First-principles data

[r²SCAN] InAs (F-43m), uniaxial tension along [111] superimposed on a constant hydrostatic pressure of 4 GPa, other stress components relaxed, stress and strain relative to the hydrostatic state: strain enthalpy (at 1% tensile strain) = 0.8 meV/atom, strain enthalpy (at 2.5% tensile strain) = 5.3 meV/atom, strain enthalpy (at 5% tensile strain) = 21.0 meV/atom, strain enthalpy (at 7.5% tensile strain) = 46.9 meV/atom, strain enthalpy (at 10% tensile strain) = 82.1 meV/atom, strain enthalpy (at 12.5% tensile strain) = 125.6 meV/atom
[r²SCAN] BAs (F-43m), uniaxial tension along [100] superimposed on a constant hydrostatic pressure of 8 GPa, other stress components relaxed, stress and strain relative to the hydrostatic state: strain enthalpy (at 15% tensile strain) = 249.8 meV/atom, strain enthalpy (at 17.5% tensile strain) = 335.2 meV/atom, strain enthalpy (at 20% tensile strain) = 430.7 meV/atom, strain enthalpy (at 22.5% tensile strain) = 535.3 meV/atom, strain enthalpy (at 25% tensile strain) = 647.1 meV/atom, strain enthalpy (at 27.5% tensile strain) = 763.7 meV/atom
[r²SCAN] WC (P-6m2), WC-type structure, under a constant hydrostatic tension of 2 GPa, in shear on (0001) along [1-100], other stresses relaxed, stress and strain counted from the hydrostatic state: strain enthalpy (at 15.5% shear strain) = 215.9 meV/atom, strain enthalpy (at 17.5% shear strain) = 260.4 meV/atom, strain enthalpy (at 21% shear strain) = 332.3 meV/atom
[r²SCAN] CoAl (Pm-3m), uniaxial tension along [111] superimposed on a constant hydrostatic pressure of 8 GPa, other stress components relaxed, stress and strain relative to the hydrostatic state (remark: run without spin, though a magnetic state lies lower at the highest stress): strain enthalpy (at 15% tensile strain) = 210.8 meV/atom, strain enthalpy (at 17.5% tensile strain) = 267.3 meV/atom, strain enthalpy (at 20% tensile strain) = 325.7 meV/atom, strain enthalpy (at 22.5% tensile strain) = 385.0 meV/atom, strain enthalpy (at 25% tensile strain) = 444.5 meV/atom, strain enthalpy (at 27.5% tensile strain) = 503.7 meV/atom
[r²SCAN] GaAs (F-43m), under a constant hydrostatic pressure of 8 GPa, in tension along [100], other stresses relaxed, stress and strain counted from the hydrostatic state (remark: past the first instability in r2SCAN): strain enthalpy (at 25% tensile strain) = 394.3 meV/atom